Computed values

formula & case & functional & kinetic energy of the Cl along the normal (at 13.02 fs) [eV] & kinetic energy of the Cl along the normal (at 24.98 fs) [eV] & kinetic energy of the Cl along the normal (at 41.73 fs) [eV] & kinetic energy of the Cl along the normal (at 64.18 fs) [eV] & kinetic energy of the Cl along the normal (at 89.45 fs) [eV] \\
\hline
initially bare cubic TaN(100), then modified (added Cl: 7.8 per nm²) & recoil ejection of Cl from the surface, kick along the outward normal to the Cl atom, which has 1 Cl-Ta bond to the surface and is outermost, 0.77 nm² cell at 0 K, one trajectory after a recoil of 4.227 eV & r²SCAN molecular dynamics & 3.05 & 2.03 & 1.24 & 0.79 & 0.62 \\